Relaxed structures from a DFT study of the aqueous oxidation of the Ga-Sb bond of Ga(OH)2(H2O)-SbH2 (a cluster model of GaSb) by H2O2; 3 further explicit waters, multistep oxidation

They can include metastable forms and fragments. Learned potentials proposed many of the starting structures.

A reactant or product on its own (1 Ga, 6 H, 4 O and 1 Sb atoms, singlet), relaxed in B3LYP-D4 in a continuum of water:
12
pbc="F F F"
O 1.896 -0.035 -0.88
Ga 0.065 -0.156 -0.963
O -0.383 -1.042 -2.501
O -0.422 -1.482 0.515
O -0.953 1.259 -0.444
Sb -0.741 2.242 1.31
H 2.163 0.562 -0.164
H -1.342 -1.061 -2.638
H -0.601 -1.036 1.364
H 0.241 -2.17 0.704
H 0.981 2.08 1.385
H -0.906 0.837 2.314
